Simulation summary

We ran r2SCAN+rVV10 on gallium(III) antimonide (GaSb) [P4/nmm, No. 129] and found that its energy of exfoliation is 24.5 meV/Å² and its exfoliation energy per unit area without the van der Waals term is 8.5 meV/Å².
We ran r2SCAN+rVV10 on In3Te4 [R-3m] and found that its energy of exfoliation is 18.3 meV/Å².
We ran r2SCAN+rVV10 on MnGe2Se4 [R-3m] and found that its energy of exfoliation is 21.1 meV/Å² and its exfoliation energy per unit area without the van der Waals term is 5.2 meV/Å².
When Sn$_{5}$Te$_{6}$ [R-3m, No. 166] is calculated with r2SCAN+rVV10, the energy of exfoliation is 21.3 meV/Å² and the exfoliation energy per unit area without the van der Waals term is 6.52 meV/Å².